Calculated properties

Formula & Space group & Case & Functional & Result \\
\hline
Bi2AlGaO6 & #146 & - & PBE & formation enthalpy -1.75 eV/atom \\
MnCoPb & P63/mmc & - & PET-OMat-S (machine-learned potential) & atomic volume 16.0 Å^3/atom \\
TaWS4 & Cm & sheet, 1 layer & vdW-DF-cx & computed E_gap 0.00 eV \\
ordered Sn0.5Si0.5C & #160 & - & PBE & atomic volume 13.4 Å^3/atom \\